Calculated properties

According to GW (G₀W₀@r2SCAN), CaAg$_{2}$GeF$_{8}$ (space group Cmmm) has a theoretical widest gap near the Fermi level of 5.070 eV and a theoretical gap between filled and empty levels of 5.070 eV.
At the PET-OMat-S (machine-learned potential) level, TaPd$_{3}$ (space group P6$_{3}$/mmc) shows a shear modulus (Hill average) of 83.97 GPa, a Young's modulus (Hill average) of 222.3 GPa, an elastic constant C11 of 356.2 GPa, an elastic constant C12 of 159.9 GPa, an elastic constant C13 of 128.6 GPa and an elastic constant C33 of 348.9 GPa.